First-principles data

ordered Hf0.5Zr0.5O2 (space group P21, No. 4), Re_Zr defect, alloy with an ordered atomic arrangement
functional: HSE
minimum Re–O interatomic distance in charge state -3: 2.07 Å
magnitude of the Re displacement from its lattice site for defect charge -3: 0.71 Å
minimum Re–O interatomic distance in charge state -4: 2.01 Å
magnitude of the Re displacement from its lattice site for defect charge -4: 0.98 Å
minimum Re–O interatomic distance in charge state -5: 2.04 Å
magnitude of the Re displacement from its lattice site for defect charge -5: 0.99 Å

macedonite (PTO), Re_Pb defect
functional: r²SCAN
remark: this charge state isn't settled
minimum Re–O interatomic distance in charge state -1: 2.03 Å
magnitude of the Re displacement from its lattice site for defect charge -1: 1.43 Å
minimum Re–O interatomic distance in charge state -3: 2.06 Å
magnitude of the Re displacement from its lattice site for defect charge -3: 1.51 Å